crystal, symmetry, case, functional, remark, result
CaMnAl₂O₆, P2₁2₁2₁, -, r²SCAN+U, the magnetic order is undecided, magnetic moment 0.0 Bohr magnetons per atom
LaPaB₈, P4₂/mnm, "plane: (0 0 1), along: 1 0 0", PBEsol, -, ideal shear strength (ISS) 24.4 GPa; shear strain at peak stress 20 %